Simulation summary

LAK with a full core hole on r²SCAN geometries gives a hydroxyl's O at interstitial H (charge +1) in amorphous 1:1:4 indium-gallium-zinc oxide (remark: such values missed their lab check; a learned potential made the glass; most sites include a lasting rearrangement of the glass) a 1σ spread in the O K-edge centroid shift across 23 sites of 0.23 eV, an O K-edge absorption centroid shift relative to the same atom without the defect, averaged over the 4 sites coordinated by 1 Ga and 2 Zn of 0.98 eV, an O K-edge absorption centroid shift relative to the same atom without the defect, averaged over the 6 sites coordinated by 1 In and 2 Zn of 1.09 eV and a mean O K-edge center-of-mass shift with respect to the defect-free structure at the same site, 5 sites bonded to 3 Zn of 0.79 eV. r2SCAN gives an O atom (bonded to 1 In and 3 Zn; 3.18 Å from the defect) at an O vacancy holding two H (charge 0; as two H on metals; the missing O was bonded to 2 In and 2 Zn; nearest metals Zn at 1.9 Å, In at 2.4 Å, Zn at 2.6 Å, In at 2.8 Å and Zn at 3.0 Å) in amorphous In-Zn-O with In:Zn = 1:2 (remark: not checked against measurements; a learned potential made the glass; with the core hole its sign may differ) an initial-state O 1s core-level binding energy shift relative to the O average in the defect-free film of -0.09 eV and an initial-state oxygen 1s core-electron binding energy minus that of the same atom without the defect of -0.10 eV.